Relaxed structures from a DFT study of these cases:
- W on Ga's site with added H near the interface of amorphous SiO2 on amorphous InGaZnO4
- W on Ga's site near the interface of amorphous SiO2 on amorphous InGaZnO4

They can include metastable forms and reference structures, such as a clean host or a free molecule. Learned potentials proposed many of the starting structures, and made any amorphous part.

A periodic cell (Ga19HIn20O150Si35WZn20, charge +3, net moment 1 μB), relaxed in r2SCAN:
246
Lattice="11 0 0 0 11 0 0 0 26.3236" pbc="T T T"
O 6.875 4.582 0.043
Si 9.302 10.142 0.128
O 7.606 10.027 0.197
O 4.61 10.311 0.319
O 6.676 1.942 0.378
O 9.752 0.595 0.547
O 1.536 7.49 0.542
Zn 8.812 2.197 0.601
O 4.609 3.823 0.571
Zn 0.458 5.803 0.575
Ga 6.255 0.211 0.724
O 2.043 2.562 0.72
O 1.917 10.426 0.801
In 5.427 5.854 0.943
O 9.566 6.015 1.07
O 6.72 7.488 1.197
O 9.984 9.069 1.178
Zn 2.999 3.949 1.889
Ga 0.852 8.829 1.852
In 8.704 7.588 2.004
In 1.765 1.069 2.149
O 9.13 3.188 2.235
O 1.069 4.819 2.26
Zn 4.494 9.537 2.439
O 6.07 10.937 2.512
O 4.322 5.504 2.696
O 2.538 8.547 2.827
Ga 10.699 3.719 2.949
O 3.424 0.027 3.219
O 6.074 2.99 3.2
O 10.833 7.59 3.163
O 0.638 10.406 3.152
O 3.208 2.643 3.336
Zn 7.891 2.533 3.51
O 0.599 2.213 3.598
Zn 3.576 7.098 3.624
In 4.97 1.337 3.85
Ga 5.561 4.628 3.807
O 8.137 8.605 3.795
Zn 0.754 6.036 3.895
Zn 7.329 10.365 3.91
O 7.05 5.745 4.002
O 5.036 8.384 4.009
Ga 2.191 9.949 4.125
O 8.541 0.866 4.294
O 10.271 4.666 4.567
In 10.622 0.652 4.706
Zn 6.657 7.527 4.681
O 2.399 6.24 4.939
In 9.932 8.285 4.928
Ga 2.404 2.33 4.964
O 6.011 0.054 5.276
O 1.814 0.623 5.381
O 4.809 4.757 5.487
In 8.336 5.104 5.524
O 7.285 3.24 5.707
O 2.7 9.074 5.657
O 4.22 2.1 5.771
Zn 4.918 9.382 5.76
O 10.848 9.865 5.848
O 1.817 3.626 6.2
Ga 3.128 4.999 6.22
O 0.217 7.045 6.184
O 8.595 7.162 6.208
Zn 10.813 3.695 6.297
In 7.844 1.25 6.384
O 10.067 1.893 6.357
Ga 1.961 7.572 6.446
Ga 5.609 3.539 6.707
O 6.067 7.939 6.69
O 8.244 10.249 6.934
Ga 4.489 0.978 7.237
In 1.939 10.514 7.192
O 9.406 4.808 7.38
O 3.212 6.469 7.394
Ga 7.593 8.616 7.534
O 4.277 10.175 7.467
Ga 10.077 6.658 7.614
Zn 10.013 9.921 7.635
O 6.042 1.823 7.693
O 6.487 4.938 7.77
O 3.925 3.924 7.85
Zn 5.275 6.609 7.916
O 2.852 1.223 8.16
O 1.671 8.606 8.164
Zn 10.322 1.688 8.343
Ga 2.382 2.97 8.386
O 0.324 0.034 8.486
O 8.406 2.132 8.503
O 9.285 8.16 8.507
Ga 7.933 4.016 8.616
O 0.563 3.213 8.698
O 0.445 6.095 8.825
O 6.946 9.224 9.242
In 2.376 6.918 9.363
In 4.866 9.625 9.448
Ga 6.775 1.424 9.549
O 4.441 7.626 9.56
Zn 4.82 3.985 9.689
Ga 10.834 4.595 9.691
Zn 0.919 9.554 9.831
O 5.137 0.6 9.973
O 6.624 3.323 9.971
O 8.987 4.779 10.002
O 3.111 2.98 10.209
O 3.671 5.488 10.527
In 8.547 8.902 10.508
O 2.866 10.023 10.593
O 6.643 6.655 10.743
O 10.255 10.084 10.723
In 3.217 1.044 10.855
O 7.785 0.718 11.023
O 1.406 7.902 11.03
O 9.918 2.458 11.32
O 0.698 4.86 11.314
Ga 8.076 5.761 11.321
Ga 4.932 6.662 11.266
Ga 10.528 0.721 11.572
Zn 2.578 4.218 11.572
O 9.245 7.176 11.651
In 7.872 2.736 11.779
O 1.293 1.236 11.866
O 5.765 2.463 12.345
O 4.729 8.553 12.281
In 0.371 6.729 12.391
In 2.527 9.048 12.445
Zn 10.861 3.643 12.594
O 7.659 4.614 12.675
O 7.561 9.135 12.806
Zn 8.007 0.168 12.965
O 3.673 0.941 12.991
O 4.729 5.822 13.089
O 9.979 10.899 13.235
O 2.386 7.067 13.447
O 5.999 -0.001 13.531
Si 5.142 1.47 13.483
O 2.551 4.351 13.456
Zn 8.788 7.755 13.521
O 10.34 5.375 13.593
W 5.822 9.088 13.645
O 10.627 8.29 13.687
O 8.275 1.958 13.844
In 1.776 1.391 13.944
In 5.974 4.113 13.912
Si 3.261 5.734 13.902
O 1.42 10.166 13.882
O 10.929 2.508 14.121
Si 10.83 9.826 14.133
O 5.2 2.375 14.786
O 6.453 7.869 14.846
H 3.469 8.221 14.824
O 3.98 9.058 14.849
Si 9.468 2.413 14.863
Si 9.783 5.334 15.107
O 8.621 6.579 15.185
O 9.079 3.919 15.383
O 6.365 5.235 15.531
O 3.554 5.823 15.505
O 10.249 9.959 15.637
O 2.269 1.742 15.828
Si 7.057 6.605 15.786
O 9.665 1.47 16.146
O 10.946 5.665 16.14
O 5.352 10.642 16.281
Si 4.093 9.672 16.465
O 7.852 10.69 16.605
Si 9.45 10.953 16.653
O 2.734 10.372 16.883
O 4.373 3.734 16.97
Si 3.629 5.152 17.012
Si 2.475 0.985 17.21
Si 6.491 0.198 17.331
O 6.853 7.138 17.281
O 4.489 8.412 17.324
O 6.302 1.795 17.449
O 2.1 5.013 17.535
Si 0.555 5.495 17.631
Si 4.948 2.578 17.939
O 3.781 1.461 18.045
O 4.524 6.037 18.052
Si 5.446 7.354 18.102
O 10.002 10.734 18.139
O 1.208 1.138 18.176
O 0.492 6.975 18.284
O 10.631 4.465 18.464
O 6.346 10.496 18.776
Si 10.911 0.743 19.036
O 9.996 2.045 19.317
O 5.314 3.214 19.379
O 5.894 7.997 19.512
O 2.522 8.005 19.646
Si 10.341 3.55 19.775
Si 1.036 7.358 19.752
Si 5.834 9.571 20.003
O 4.269 9.848 20.304
O 0.357 0.045 20.404
O 3.106 4.179 20.42
O 0.074 8.428 20.486
O 1.134 6.003 20.614
O 0.67 3.457 20.689
Si 4.678 3.932 20.667
O 9.123 4.15 20.677
O 5.328 5.399 20.92
Si 3.251 8.748 20.899
Si 1.719 4.591 21.118
Si 0.562 9.742 21.32
O 6.635 9.839 21.362
O 2.114 9.523 21.74
O 3.987 7.615 21.8
O 4.898 3.032 21.991
Si 5.009 6.413 22.142
Si 8.789 4.016 22.256
O 7.483 3.106 22.498
O 6.427 7.048 22.546
O 1.901 4.73 22.712
O 10.745 9.928 22.678
O 6.006 0.91 22.94
O 8.861 8.12 22.881
Si 6.676 10.444 22.884
Si 6.056 2.51 22.988
O 10.109 3.455 23.003
O 8.527 5.47 22.978
Si 7.856 6.925 23.246
O 8.257 10.675 23.188
O 4.373 5.532 23.372
Si 9.392 9.562 23.433
Si 2.912 5.042 23.917
O 5.99 9.49 23.982
O 5.737 3.011 24.504
Si 10.527 3.447 24.568
O 0.682 2.337 24.794
O 2.937 3.666 24.792
O 2.385 6.318 24.787
O 7.627 6.943 24.87
O 9.708 9.522 25.014
O 2.82 9.084 25.116
O 2.947 0.916 25.198
O 10.885 4.927 25.191
O 9.092 3.193 25.331
Si 2.179 2.365 25.422
In 8.712 5.292 25.69
Si 2.753 7.571 25.746
In 6.259 8.44 25.677
Si 3.059 10.465 25.957
Si 5.912 3.275 26.082
O 4.316 7.332 26.253

A periodic cell (Ga19HIn20O150Si35WZn20, charge +2, net moment 2 μB), relaxed in r2SCAN:
246
Lattice="11 0 0 0 11 0 0 0 26.3236" pbc="T T T"
O 4.765 10.302 0.024
Si 9.337 10.134 0.093
O 7.646 9.994 0.194
O 6.718 1.917 0.415
O 9.788 0.596 0.461
Zn 0.469 5.81 0.511
O 1.565 7.499 0.496
Zn 8.844 2.184 0.562
O 4.644 3.782 0.572
Ga 6.281 0.174 0.717
O 2.149 2.516 0.699
O 2.126 10.424 0.809
In 5.4 5.824 0.923
O 9.566 6.071 0.921
O 6.598 7.522 1.143
O 10.045 9.079 1.137
In 8.622 7.63 1.75
Zn 3.003 3.889 1.933
Ga 0.933 8.765 1.85
O 9.062 3.33 2.099
O 1.083 4.779 2.148
In 1.901 1.028 2.168
O 6.022 10.791 2.481
O 4.278 5.442 2.685
Zn 4.597 9.393 2.684
Ga 10.695 3.678 2.807
O 2.74 8.476 2.832
O 0.012 7.536 3.084
O 0.726 10.286 3.112
O 5.96 2.858 3.169
O 0.463 2.088 3.292
O 3.132 2.551 3.412
Zn 7.835 2.625 3.354
O 3.499 10.944 3.362
O 8.157 8.595 3.519
Ga 5.511 4.522 3.783
O 7.008 5.598 3.803
Zn 0.851 5.949 3.809
Zn 3.641 7.004 3.765
Zn 7.489 10.368 3.755
In 5.037 1.206 4.008
O 8.522 0.976 4.108
Ga 2.222 9.853 4.135
O 5.126 8.242 4.307
In 10.594 0.673 4.547
O 10.366 4.613 4.451
Zn 6.855 7.421 4.561
In 9.905 8.186 4.725
O 2.388 6.159 4.987
Ga 2.496 2.204 5.119
In 8.408 5.026 5.341
O 6.289 10.922 5.264
O 1.641 0.573 5.395
O 4.762 4.604 5.476
O 7.31 3.258 5.561
O 10.009 9.995 5.627
O 2.429 9.029 5.717
O 8.44 7.053 5.767
O 4.173 1.83 5.876
Zn 5.236 9.337 5.962
In 7.904 1.274 6.242
O 10.075 1.919 6.238
O 1.845 3.557 6.249
Zn 10.858 3.715 6.224
O 0.114 7.137 6.152
Ga 3.145 4.951 6.327
Ga 1.874 7.478 6.492
Ga 5.715 3.595 6.736
In 1.982 10.51 7.243
O 9.478 4.863 7.276
O 6.136 8.09 7.277
O 4.221 10.183 7.415
O 6.161 1.906 7.506
O 2.976 6.379 7.485
Zn 9.837 10.05 7.507
Ga 4.525 1.023 7.596
Ga 10.016 6.685 7.565
O 6.614 4.951 7.726
O 7.921 10.725 7.819
O 3.999 3.872 7.922
Ga 7.545 8.891 8.088
Zn 10.424 1.744 8.239
O 2.764 1.206 8.296
O 9.281 8.25 8.274
O 1.639 8.653 8.278
O 8.568 2.265 8.425
O 0.24 10.998 8.375
Ga 2.433 2.991 8.521
Zn 5.743 6.585 8.503
Ga 7.984 4.03 8.62
O 0.613 3.274 8.783
O 0.341 6.25 8.873
Ga 7.021 1.292 9.229
In 2.336 6.956 9.448
In 4.856 9.569 9.392
O 5.153 0.651 9.508
Ga 10.802 4.692 9.656
O 4.38 7.605 9.689
Zn 0.477 9.354 9.708
O 6.868 8.95 9.821
O 6.69 3.178 9.879
Zn 4.907 3.951 9.851
O 8.968 4.927 9.938
O 3.208 2.936 10.308
O 6.291 5.972 10.476
O 3.458 5.49 10.604
O 10.233 10.237 10.838
O 7.672 0.637 10.872
In 3.279 0.991 10.967
O 1.354 8.091 11.095
O 3.525 9.951 11.146
In 8.283 9.606 11.151
O 0.551 4.94 11.339
Ga 7.956 5.827 11.254
O 9.787 2.476 11.401
Ga 4.797 6.567 11.386
Zn 2.38 4.171 11.552
Ga 10.591 0.841 11.714
In 7.727 2.602 11.726
O 8.939 7.315 11.746
H 4.716 9.018 11.758
O 1.332 1.399 11.872
O 5.709 2.551 12.329
In 0.177 6.864 12.318
O 5.058 8.288 12.347
Zn 10.507 3.831 12.595
O 7.712 4.584 12.595
In 2.525 8.925 12.767
O 3.623 1.159 13.089
O 4.609 5.623 13.11
O 7.686 9.469 13.208
O 2.248 6.828 13.348
O 9.982 0.07 13.367
Si 5.108 1.627 13.532
O 2.439 4.125 13.483
O 5.951 0.207 13.642
O 10.252 5.52 13.646
Zn 8.668 7.827 13.67
O 10.562 8.41 13.681
Zn 8.027 0.266 13.897
In 1.842 1.906 13.948
In 6.088 4.212 13.926
Si 3.136 5.555 13.906
O 1.414 10.275 13.886
O 8.223 2.147 14.034
W 5.748 9.296 14.031
O 10.868 2.697 14.124
Si 10.862 9.93 14.161
O 6.524 7.569 14.466
O 3.893 9.133 14.649
O 5.186 2.561 14.807
Si 9.49 2.578 14.981
Si 9.816 5.466 15.199
O 8.679 6.673 15.395
O 3.447 5.64 15.495
O 9.137 4.053 15.558
O 6.464 5.179 15.649
Si 7.035 6.633 15.722
O 10.32 10.029 15.698
O 2.131 1.924 15.925
O 0.08 5.731 16.132
O 5.412 10.399 16.116
O 9.729 1.557 16.207
Si 3.944 9.61 16.251
O 7.876 10.783 16.382
Si 9.487 0.026 16.656
O 2.696 10.468 16.694
O 4.349 3.677 17.048
Si 3.589 5.077 17.02
O 6.675 7.372 17.102
Si 6.481 0.109 17.184
Si 2.403 1.016 17.193
O 4.233 8.407 17.238
O 6.207 1.68 17.349
O 2.093 4.947 17.635
Si 0.583 5.522 17.65
Si 4.914 2.49 17.957
O 4.496 6.029 17.981
Si 5.295 7.416 17.972
O 3.725 1.397 18.064
O 1.156 1.014 18.205
O 9.849 10.783 18.193
O 0.561 7.008 18.29
O 10.575 4.544 18.461
O 6.411 10.392 18.617
Si 10.836 0.746 19.074
O 9.977 2.094 19.311
O 5.361 3.078 19.4
O 5.776 7.991 19.407
O 2.603 8.073 19.618
Si 1.143 7.376 19.741
Si 10.311 3.605 19.759
Si 5.874 9.553 19.901
O 4.348 9.928 20.291
O 3.116 4 20.386
O 0.235 0.046 20.457
O 0.165 8.41 20.502
O 0.649 3.497 20.648
O 1.311 6.008 20.568
Si 4.696 3.85 20.652
O 9.11 4.197 20.693
O 5.247 5.366 20.849
Si 3.326 8.818 20.87
Si 1.772 4.551 21.072
O 6.753 9.82 21.211
Si 0.606 9.743 21.327
O 2.184 9.619 21.681
O 4.047 7.666 21.768
O 4.944 3.018 22.012
Si 5.016 6.403 22.072
Si 8.816 4.007 22.276
O 6.486 6.957 22.41
O 7.521 3.085 22.512
O 1.944 4.683 22.665
O 10.845 9.829 22.725
O 6.083 0.857 22.847
O 8.893 8.07 22.848
Si 6.772 10.399 22.752
Si 6.102 2.455 22.985
O 10.158 3.433 22.969
O 8.55 5.436 23.066
O 8.352 10.646 23.059
Si 7.848 6.915 23.235
O 4.383 5.558 23.329
Si 9.438 9.508 23.399
O 6.115 9.384 23.801
Si 2.927 5.051 23.879
O 5.772 2.896 24.515
Si 10.572 3.427 24.54
O 2.351 6.343 24.695
O 0.737 2.336 24.782
O 2.974 3.695 24.78
O 7.565 6.96 24.843
O 2.837 9.089 25.046
O 9.696 9.481 24.983
O 2.99 0.92 25.114
O 10.914 4.911 25.144
O 9.125 3.163 25.274
Si 2.241 2.366 25.403
In 8.705 5.259 25.585
In 6.154 8.483 25.61
Si 2.754 7.575 25.672
Si 3.158 10.472 25.872
Si 5.945 3.234 26.086
O 4.305 7.279 26.15
O 6.88 4.57 26.31

A periodic cell (Ga19HIn20O150Si35WZn20, charge +2, net moment 2 μB), relaxed in r2SCAN:
246
Lattice="11 0 0 0 11 0 0 0 26.3236" pbc="T T T"
Si 9.319 10.115 0.107
O 4.726 10.3 0.101
O 7.624 9.998 0.177
O 6.721 1.924 0.439
O 9.771 0.573 0.497
Zn 0.46 5.814 0.547
O 1.545 7.502 0.511
Zn 8.843 2.169 0.6
O 4.636 3.781 0.599
Ga 6.273 0.182 0.715
O 2.146 2.528 0.729
O 2.066 10.43 0.82
In 5.395 5.83 0.92
O 9.557 6.051 0.993
O 6.621 7.51 1.16
O 10.002 9.056 1.165
In 8.618 7.596 1.871
Ga 0.906 8.771 1.86
Zn 3.014 3.904 1.954
O 9.076 3.312 2.142
In 1.885 1.037 2.179
O 1.096 4.789 2.179
O 6.038 10.834 2.485
Zn 4.601 9.423 2.633
O 4.297 5.463 2.69
Ga 10.712 3.68 2.834
O 2.706 8.492 2.815
O 10.978 7.542 3.099
O 5.994 2.91 3.172
O 0.704 10.281 3.157
O 0.483 2.095 3.338
O 3.497 10.969 3.327
O 3.154 2.569 3.427
Zn 7.852 2.583 3.387
O 8.151 8.579 3.645
Zn 3.66 7.041 3.735
Ga 5.554 4.577 3.784
Zn 0.846 5.974 3.836
Zn 7.449 10.35 3.776
O 7.013 5.703 3.902
In 5.026 1.26 3.986
O 8.543 0.931 4.134
Ga 2.244 9.862 4.117
O 5.117 8.294 4.238
O 10.382 4.624 4.466
In 10.616 0.661 4.593
Zn 6.838 7.484 4.814
In 9.959 8.244 4.773
O 2.406 6.205 4.978
Ga 2.502 2.228 5.126
O 6.244 10.966 5.248
In 8.426 5.016 5.332
O 1.677 0.587 5.409
O 4.769 4.62 5.454
O 7.316 3.249 5.575
O 2.574 9.075 5.705
O 10.088 10.008 5.759
O 4.183 1.871 5.897
O 8.607 7.019 5.879
Zn 5.084 9.43 5.883
In 7.929 1.262 6.239
O 10.101 1.93 6.242
O 1.845 3.597 6.232
Zn 10.863 3.724 6.246
O 0.201 7.18 6.169
Ga 3.144 4.973 6.268
Ga 1.953 7.552 6.506
Ga 5.676 3.563 6.72
O 6.188 8.031 6.893
In 2.014 10.544 7.248
O 9.459 4.833 7.278
O 3.183 6.449 7.427
O 6.156 1.871 7.491
Ga 9.968 6.712 7.491
O 4.249 10.184 7.495
Ga 4.526 1.018 7.627
O 6.535 4.983 7.686
Zn 9.892 9.98 7.669
O 7.891 10.695 7.799
O 3.998 3.95 7.901
Zn 5.302 6.598 7.965
Ga 7.439 8.839 7.963
Zn 10.446 1.751 8.241
O 1.701 8.655 8.228
O 2.782 1.28 8.315
O 9.18 8.234 8.31
O 0.303 0.023 8.416
O 8.57 2.255 8.383
Ga 2.457 3.076 8.518
Ga 7.958 4.044 8.524
O 0.625 3.295 8.779
O 0.345 6.216 8.783
Ga 7.042 1.181 9.12
In 2.277 6.963 9.415
O 4.428 7.567 9.517
O 5.152 0.658 9.583
Ga 10.762 4.707 9.633
In 4.753 9.595 9.588
O 6.807 8.912 9.708
O 6.668 3.15 9.769
Zn 4.976 4.094 9.92
O 8.915 4.9 9.891
Zn 0.98 9.625 9.919
O 3.249 3.091 10.306
O 7.744 0.54 10.744
O 3.327 5.643 10.709
O 2.926 10.092 10.729
O 6.188 5.734 10.806
O 10.382 10.227 10.843
In 3.223 1.115 10.875
In 8.445 9.476 10.852
O 1.39 8.013 11.116
Ga 7.953 5.718 11.298
Ga 4.738 6.716 11.274
O 9.807 2.42 11.352
In 7.755 2.551 11.448
O 0.434 4.926 11.352
Zn 2.279 4.229 11.559
Ga 10.66 0.844 11.708
O 8.932 7.228 11.724
O 1.348 1.55 11.884
O 4.697 8.445 12.154
In 0.168 6.859 12.34
O 5.933 2.582 12.458
Zn 10.248 3.877 12.599
O 8.093 4.363 12.586
In 2.583 8.92 12.745
O 7.737 9.451 12.864
O 3.692 1.238 12.986
O 4.466 5.92 13.228
O 10.026 0.132 13.367
O 6.004 0.139 13.453
Si 5.176 1.589 13.509
O 2.455 4.162 13.489
O 2.069 6.855 13.482
W 5.798 9.219 13.51
Zn 8.065 0.244 13.555
Zn 8.672 7.878 13.62
O 10.262 5.565 13.725
O 10.517 8.45 13.651
O 1.421 10.279 13.814
In 1.885 1.992 13.914
H 5.229 5.822 13.869
Si 2.99 5.619 14.004
O 10.875 2.772 14.14
Si 10.881 9.951 14.143
O 8.268 2.028 14.218
In 6.85 3.65 14.277
O 3.994 9.248 14.507
O 6.734 7.985 14.648
O 5.338 2.359 14.889
O 6.296 5.463 14.971
Si 9.591 2.518 15.066
Si 9.792 5.446 15.243
O 9.007 4.019 15.512
O 8.656 6.622 15.472
O 3.321 5.651 15.582
Si 7.018 6.713 15.645
O 10.328 10.044 15.674
O 2.19 1.952 15.879
Si 4.075 9.696 16.098
O 0.041 5.575 16.207
O 5.414 10.619 16.2
O 9.869 1.559 16.313
O 7.928 10.823 16.515
O 2.774 10.475 16.611
Si 9.535 0.009 16.701
O 4.363 8.416 17.019
Si 2.484 1.01 17.127
O 4.488 3.787 17.053
Si 3.521 5.068 17.09
O 6.599 7.009 17.146
Si 6.51 0.203 17.243
O 6.333 1.802 17.427
O 2.045 4.768 17.698
Si 0.565 5.421 17.723
Si 5.221 7.408 17.938
O 3.791 1.458 17.991
Si 4.978 2.548 17.963
O 4.277 6.115 18.074
O 1.251 1.019 18.167
O 9.987 10.712 18.206
O 0.6 6.934 18.295
O 10.521 4.502 18.541
O 6.405 10.506 18.695
Si 10.959 0.707 19.061
O 10.053 2.021 19.339
O 5.745 8.054 19.325
O 5.351 3.1 19.438
O 2.601 8.078 19.622
Si 1.152 7.361 19.745
Si 10.307 3.532 19.824
Si 5.842 9.591 19.9
O 4.316 9.938 20.322
O 0.396 0.028 20.442
O 3.112 4.013 20.436
O 0.16 8.397 20.488
O 1.311 6.009 20.603
O 0.645 3.49 20.714
Si 4.689 3.849 20.696
O 9.075 4.085 20.735
O 5.271 5.351 20.889
Si 3.325 8.797 20.892
Si 1.765 4.555 21.118
O 6.707 9.776 21.241
Si 0.622 9.713 21.336
O 4.066 7.643 21.764
O 2.177 9.525 21.758
O 4.927 3.004 22.049
Si 5.03 6.393 22.102
Si 8.796 3.957 22.324
O 6.493 6.954 22.446
O 7.503 3.042 22.588
O 1.93 4.692 22.71
O 10.8 9.854 22.693
Si 6.726 10.364 22.775
O 6.04 0.826 22.87
O 8.907 8.046 22.871
Si 6.071 2.422 23.024
O 10.145 3.405 23.017
O 8.545 5.407 23.072
O 8.303 10.61 23.097
Si 7.863 6.889 23.254
O 4.386 5.555 23.361
Si 9.423 9.499 23.41
O 6.055 9.367 23.834
Si 2.928 5.054 23.911
O 5.73 2.859 24.552
Si 10.566 3.429 24.584
O 2.355 6.345 24.727
O 0.733 2.341 24.825
O 2.972 3.698 24.812
O 7.585 6.945 24.863
O 9.71 9.484 24.993
O 2.985 0.924 25.149
O 2.821 9.095 25.074
O 10.904 4.92 25.176
O 9.125 3.169 25.33
Si 2.239 2.372 25.434
In 8.706 5.264 25.641
In 6.177 8.467 25.634
Si 2.745 7.582 25.699
Si 3.131 10.474 25.906
Si 5.932 3.229 26.109
O 4.298 7.297 26.183
O 6.863 4.571 26.311

A periodic cell (Ga19HIn20O150Si35WZn20, charge +2, net moment 2 μB), relaxed in r2SCAN:
246
Lattice="11 0 0 0 11 0 0 0 26.3236" pbc="T T T"
O 6.877 4.552 0.029
Si 9.325 10.102 0.114
O 4.718 10.284 0.133
O 7.629 9.978 0.17
O 6.711 1.9 0.42
O 9.762 0.561 0.516
O 1.552 7.471 0.523
Zn 8.836 2.163 0.606
O 4.632 3.764 0.586
Zn 0.452 5.788 0.573
Ga 6.282 0.159 0.725
O 2.132 2.496 0.732
O 2.054 10.398 0.82
In 5.407 5.815 0.933
O 9.55 6.027 1.013
O 6.627 7.503 1.182
O 10.007 9.037 1.167
Zn 3.023 3.876 1.944
In 8.63 7.585 1.894
Ga 0.927 8.752 1.865
In 1.886 1.004 2.191
O 9.09 3.242 2.191
O 1.093 4.747 2.194
O 6.078 10.798 2.499
Zn 4.63 9.385 2.641
O 4.331 5.424 2.696
O 2.742 8.461 2.818
Ga 10.725 3.632 2.872
O 0 7.506 3.095
O 6.048 2.865 3.188
O 0.739 10.261 3.154
O 3.52 10.94 3.311
O 0.514 2.061 3.396
O 3.189 2.553 3.42
Zn 7.896 2.49 3.457
Zn 3.694 7.006 3.738
O 8.187 8.549 3.693
Ga 5.587 4.533 3.787
Zn 7.433 10.298 3.845
O 7.054 5.648 3.929
Zn 0.857 5.934 3.856
In 5.05 1.218 3.971
Ga 2.272 9.83 4.122
O 8.576 0.839 4.235
O 5.165 8.245 4.248
O 10.4 4.562 4.515
In 10.656 0.621 4.66
In 9.995 8.185 4.792
Zn 6.858 7.418 4.855
O 2.44 6.163 4.955
Ga 2.557 2.23 5.122
O 6.203 10.923 5.288
O 1.761 0.585 5.4
In 8.444 4.962 5.373
O 4.805 4.609 5.457
O 7.327 3.182 5.624
O 2.654 9.027 5.7
O 10.534 9.866 5.789
O 4.266 1.901 5.886
O 8.62 6.982 5.908
Zn 5.072 9.328 5.919
O 0.213 7.04 6.147
In 7.908 1.222 6.338
O 10.093 1.882 6.316
O 1.896 3.558 6.287
Zn 10.889 3.666 6.307
Ga 3.192 4.987 6.283
Ga 1.939 7.521 6.493
Ga 5.688 3.532 6.724
O 6.206 7.953 6.975
In 2.009 10.503 7.215
O 9.459 4.775 7.324
O 3.073 6.402 7.454
Ga 9.999 6.653 7.516
O 4.29 10.166 7.52
Ga 4.55 0.993 7.568
O 6.164 1.856 7.634
O 8.14 10.544 7.574
O 6.593 4.92 7.715
Zn 10.023 9.869 7.653
O 4.025 3.895 7.881
Ga 7.523 8.831 7.89
O 1.65 8.635 8.195
O 2.816 1.235 8.251
Zn 10.385 1.672 8.304
O 0.355 0.014 8.443
Ga 2.413 3.021 8.399
Zn 5.66 6.608 8.366
O 9.22 8.153 8.354
O 8.517 2.196 8.539
Ga 7.996 4.021 8.582
O 0.586 3.244 8.737
O 0.344 6.175 8.812
In 2.285 6.935 9.385
Ga 6.895 1.42 9.456
Ga 10.785 4.653 9.648
O 4.352 7.63 9.583
O 6.84 9.053 9.626
In 4.762 9.615 9.577
O 5.133 0.67 9.715
Zn 4.861 4.057 9.76
O 6.652 3.281 9.932
Zn 0.972 9.617 9.898
O 8.945 4.878 9.968
O 3.168 3.016 10.214
O 6.289 6.13 10.429
O 3.472 5.515 10.542
O 2.908 10.067 10.745
In 3.189 1.088 10.843
In 8.457 9.46 10.823
O 10.343 10.278 10.767
O 7.754 0.667 11.021
O 1.391 8.006 11.083
Ga 7.936 5.9 11.186
O 0.583 4.947 11.3
Ga 4.744 6.653 11.296
O 9.851 2.564 11.362
Zn 2.414 4.2 11.525
Ga 10.593 0.893 11.64
O 8.989 7.346 11.641
In 7.831 2.837 11.721
O 1.311 1.521 11.87
O 5.81 2.462 12.297
In 0.208 6.841 12.311
O 4.662 8.39 12.252
Zn 10.746 3.792 12.63
O 7.602 4.747 12.595
In 2.558 8.954 12.713
O 7.644 9.465 12.855
O 3.671 1.057 12.963
O 4.568 5.705 13.066
Zn 8.009 0.364 13.154
O 9.979 0.099 13.268
O 2.434 4.148 13.441
O 2.183 6.856 13.391
Si 5.086 1.644 13.468
O 10.257 5.496 13.615
Zn 8.697 7.867 13.573
O 10.551 8.441 13.606
W 5.792 9.117 13.567
O 1.382 10.324 13.842
O 5.924 0.174 13.915
In 1.826 1.722 13.93
O 8.207 2.138 13.892
In 5.993 4.271 13.887
Si 3.095 5.588 13.885
O 10.872 2.628 14.144
Si 10.818 9.961 14.099
O 6.756 7.705 14.396
O 3.974 9.267 14.559
O 5.089 2.596 14.73
Si 9.435 2.527 14.909
H 5.708 0.105 14.994
Si 9.818 5.413 15.169
O 8.737 6.651 15.41
O 9.077 4.015 15.463
O 3.444 5.647 15.466
O 6.413 5.294 15.559
O 10.214 10.029 15.607
Si 7.106 6.685 15.695
O 2.237 1.963 15.858
O 0.085 5.608 16.119
Si 3.987 9.718 16.141
O 9.601 1.529 16.158
O 5.327 10.729 16.212
O 2.691 10.499 16.635
O 7.816 10.719 16.586
Si 9.422 10.998 16.634
Si 3.606 5.131 17.003
Si 2.457 1.054 17.143
O 4.42 3.76 17.055
O 6.719 7.427 17.058
O 4.341 8.535 17.138
Si 6.47 0.227 17.33
O 6.299 1.821 17.425
O 2.122 4.956 17.638
Si 0.587 5.464 17.645
O 4.488 6.141 17.924
Si 5.323 7.506 17.912
O 3.774 1.448 18.018
Si 4.945 2.567 17.978
O 1.199 1.119 18.139
O 9.963 10.756 18.121
O 0.514 6.954 18.278
O 10.608 4.472 18.472
O 6.277 10.54 18.755
Si 10.909 0.736 19.012
O 10.001 2.038 19.322
O 5.333 3.117 19.446
O 5.774 8.056 19.365
O 2.538 8.023 19.637
Si 1.065 7.343 19.738
Si 10.327 3.548 19.779
Si 5.787 9.582 19.966
O 0.368 0.011 20.364
O 3.106 4.087 20.423
O 4.252 9.887 20.361
O 0.081 8.394 20.472
O 1.199 5.991 20.602
O 0.657 3.455 20.686
Si 4.676 3.877 20.698
O 9.114 4.135 20.7
O 5.29 5.365 20.901
Si 3.251 8.747 20.91
Si 1.734 4.56 21.11
Si 0.556 9.717 21.298
O 6.663 9.8 21.288
O 4.004 7.607 21.786
O 2.098 9.493 21.753
O 4.901 3.019 22.046
Si 5.008 6.387 22.123
Si 8.796 3.979 22.282
O 7.494 3.061 22.517
O 6.453 6.987 22.485
O 10.724 9.912 22.642
O 1.913 4.69 22.702
Si 6.679 10.386 22.824
O 6.011 0.856 22.888
O 8.873 8.068 22.882
Si 6.069 2.454 23.007
O 10.127 3.417 23.008
O 8.525 5.423 23.035
O 8.251 10.623 23.162
Si 7.845 6.894 23.257
O 4.374 5.525 23.368
Si 9.392 9.521 23.421
Si 2.913 5.026 23.912
O 5.991 9.395 23.876
O 5.764 2.912 24.535
Si 10.547 3.419 24.578
O 2.353 6.314 24.74
O 0.712 2.326 24.821
O 2.954 3.662 24.801
O 7.581 6.931 24.871
O 9.735 9.492 24.992
O 2.829 9.064 25.084
O 2.968 0.893 25.152
O 10.889 4.907 25.183
O 9.108 3.156 25.327
Si 2.219 2.341 25.434
In 8.704 5.258 25.651
Si 2.749 7.551 25.709
In 6.173 8.452 25.65
Si 3.128 10.447 25.916
Si 5.937 3.221 26.108
O 4.305 7.269 26.189
